DFT results

Within B3LYP-D4/C-PCM, transition state 2 for Mo-N bond breaking by aqueous HCl in the oxidized Mo-nitride surface model cluster MoO$_2$(OH)-NHMoO$_2$OH (3 further explicit waters, etchant at 1 mol/L, its parts already together, a path on which the metal first binds the new group; at this point: Mo-N breaks and H transfer) is found to have a Mo–N distance to the leaving group of 2.329 Å and a modulus of the imaginary frequency ω$_i$ of 762 cm⁻¹.

Within ωB97X-D3(BJ), the gas-phase reaction Mo(N(CH3)2)4 + cyclo[NHSiH2NHSiH2] → Mo(NHSiH2NHSiH2N(CH3)2)(N(CH3)2)3 (second reactant: a molecular model of a silazane ring of two Si; surface modeled: silicon nitride) is found to have a first reactant's reacting Mo–N bond length of 1.93 Å, a first-reactant Mayer bond order for the Mo–N bond that undergoes reaction of 0.96 and a Hirshfeld atomic charge on molybdenum in reactant 1 of 0.64 e.

the gas-phase reaction MoOCl$_3$ + HN(CH$_3$)$_2$ → MoO(N(CH$_3$)$_2$)Cl$_2$ + HCl was studied in ωB97X-D3(BJ), where its length of the newly formed Mo–N bond in the first product equals 1.88 Å, its Mo-N Mayer BO (bond formed, product 1) equals 1.13, its partial atomic charge (Hirshfeld) on Mo in product 1 equals 0.73 e, its distance between the newly bonded H and Cl atoms in the second product equals 1.28 Å and its BO_Mayer(H–Cl) of the new bond in product 2 equals 0.99.

the transition-state structure of the silylation Mo(N(CH$_3$)$_2$)4 + Si$_2$H$_6$ = Mo(N(CH$_3$)$_2$)3(SiH$_3$) + SiH$_3$N(CH$_3$)$_2$ in the gas phase (triplet path) was studied in ωB97X-V, where its length of the Mo-N bond being cleaved equals 2.14 Å, its Mo–N Mayer BO (bond being broken) equals 0.46, its Si–Si distance of the bond being broken equals 2.56 Å, its MBO(Si–Si) for the bond being broken equals 0.70, its forming Mo–Si bond length equals 2.96 Å and its forming-bond Mo-Si Mayer BO equals 0.37.